Computed values

Ag₂CuSn [Pm] | DFT (PBE) | distance from silver to the closest atom in its first coordination shell 2.786 Å | first-shell Ag bond distance (max.) 3.286 Å